Computed values

r2SCAN+rVV10 run on bcc V(110)/hexagonal Sc5Ge3(10-10) finished: work of separation = 3.73 J m-2, shortest interatomic distance across the interface = 2.49 angstrom, contact potential difference = 0.371 eV
r2SCAN+rVV10 with HSE06 band edges run on vertical HfS2/Mo0.25W0.75S2 heterostructure of monolayers (remark: this method failed a lab check: barrier for holes) finished: ΔE_v (Mo0.25W0.75S2 relative to HfS2) = 0.891 eV
r2SCAN+rVV10 with HSE06 band edges run on fcc Pt(100) contact to tetragonal PdS(001) (remark: this method failed a lab check: a barrier's change between two metals on one substrate) finished: n-type Schottky barrier height = -0.0813 eV, p-type Schottky barrier height = 0.963 eV
r2SCAN+rVV10 run on P-1 Te3SeO8(001) on Cmcm CaSO4(001) finished: work of separation = 0.344 J m-2, shortest interatomic distance across the interface = 2.43 angstrom, potential step due to the interface dipole = -0.831 eV
r2SCAN+rVV10 run on Im-3m Nb(110) on P212121 Ag2GeO3(011) (remark: this method failed a lab check: work of separation) finished: work of separation = 3.89 J m-2
HSE06 + spin-orbit coupling run on AlAs0.4375Sb0.5625/AlAs0.75Sb0.25 on InP(001) finished: ΔE_v (AlAs0.4375Sb0.5625 relative to AlAs0.75Sb0.25) = 0.230 eV, calculated E_g(AlAs0.75Sb0.25) = 1.50 eV
r2SCAN+rVV10 with HSE06 band edges run on fcc Rh(111) contact to tetragonal HfO2(101) (remark: this method failed a lab check: a barrier's change between two metals on one substrate) finished: n-type Schottky barrier height = 2.96 eV, p-type Schottky barrier height = 3.35 eV
r2SCAN+rVV10 with HSE06 band edges run on orthorhombic AuSn4(110) contact to rhombohedral KPrTe2(10-14) (remark: this method failed a lab check: a barrier's change between two metals on one substrate; 4f levels left out) finished: n-type Schottky barrier height = 0.544 eV, p-type Schottky barrier height = 1.06 eV
r2SCAN+rVV10 with HSE06 band edges run on tetragonal MoSi2(110) contact to trigonal BaMg2As2(0001) (remark: this method failed a lab check: a barrier's change between two metals on one substrate) finished: n-type Schottky barrier height = 0.284 eV, p-type Schottky barrier height = 1.29 eV
r2SCAN+rVV10 run on cubic TiN(100)/6H SiC(10-10) finished: shortest interatomic distance across the interface = 1.76 angstrom, potential step due to the interface dipole = -2.04 eV
r2SCAN+rVV10 with HSE06 band edges run on cubic Ge(110) with a rutile CoF2(100) overlayer finished: ΔE_v (CoF2 relative to Ge) = -3.03 eV, ΔE_c (CoF2 relative to Ge) = 1.27 eV
r2SCAN+rVV10 run on cubic BaSnO3(100)/cubic BaZrO3(100) finished: work of separation = 3.11 J m-2, shortest interatomic distance across the interface = 2.03 angstrom, potential step due to the interface dipole = 1.89 eV